{"formula": "MgTe5Zn4", "sg": "P3m1, trigonal", "xc": "the study of doping limits (r2SCAN+rVV10, against HSE06's band edges)", "n-type doping limit (E_CBM − E_F) [eV]": 0.41}
{"formula": "SSc4Se5", "sg": "C2/m, monoclinic", "xc": "the study of doping limits (r2SCAN, against HSE06's band edges)", "n-type doping limit (E_CBM − E_F) [eV]": -0.88, "p-type dopability limit above the valence band edge [eV]": 0.24}